DFT results

At the DD-PBE0 on HSE06 geometries level, the Ni_Hf defect in HfSiO4 (I41/amd, No. 141) (charge -1, spin 3/2, about Cs symmetry, nucleus: Ni with 6 O at 1.99 to 2.13 Å, part of the defect and with the most spin) (remark: transition-metal guests' couplings missed their lab check; the orbital term is left out, and may be large) shows a ⁶¹Ni anisotropic hyperfine interaction constant b (A_∥ = a + 2b) of 15.2 MHz.
At the r2SCAN on HSE06 geometries level, the Ni_B defect in cubic BN (charge -1, spin 1, about Cs symmetry, nucleus: Ni with 4 N at 1.81 to 1.82 Å, part of the defect and with the most spin) (remark: transition-metal guests' couplings missed their lab check; the orbital term is left out, and may be large) shows a ⁶¹Ni anisotropic hyperfine interaction constant b (A_∥ = a + 2b) of 18.5 MHz.